r²SCAN and r²SCAN+rVV10 gives SrSe3 in P-421m an ω_LO,max of 252 cm⁻¹.
r²SCAN+rVV10 and r²SCAN gives BaAu2GeSe4 in I222 a position of the strongest infrared absorption band of 259 cm⁻¹, a maximum IR mode intensity of 228 km/mol, a sum of infrared (IR) band intensities of 876 km/mol and an ω_LO,max of 280 cm⁻¹.
r²SCAN+U and HSE06 gives Cs2KFeF6 double perovskite an ε_inf of 2.25, an ε_ion of 4.99, a refr. index of 1.50, a Δn of 0.000, a below-gap reflectance of 0.040 and an electronic polarizability volume of 13.0 Å³ per formula unit.
r2SCAN predicts that CuGa2AsSe2 in I-4m2 (at 300 K) has a cubic anharmonicity of the forces at classical thermal amplitudes as a percentage of the harmonic term of 19, a percentage contribution of four-phonon processes to the scattering of heat-carrying phonons of 13 and a tunnelling contribution as a percentage of thermal conductivity of 1.